{"formula": "TaTiW2", "sg": "Pmmm", "xc": "EAM (force field)", "lowest Γ-point phonon frequency excluding acoustic modes (imaginary reported as negative) [1/cm]": 96.68}
{"formula": "GeSi6Sn", "sg": "P1", "case": "P1-ordered, unlike-pair fraction 67%", "xc": "PBE", "mean atomic volume [Å^3/atom]": 22.5}
{"formula": "BiSc2InN4", "sg": "P4/mmm", "xc": "optB86b-vdW", "near-Fermi-level density of states (DOS, window half-width ≈ 0.2 eV) [states/eV per atom]": 0.131}
{"formula": "V3S4", "sg": "C2/m", "xc": "PBEsol", "total magnetic moment per atom [μB per atom]": 0.26}